AgF6GaSn in No. 149, -3% biaxial strain in the (11-20) plane, other dimensions held / r2SCAN / energy relative to the unstrained structure 11.17 meV atom⁻¹ / mean in-plane stress σ∥ (positive = tensile) -4.090 GPa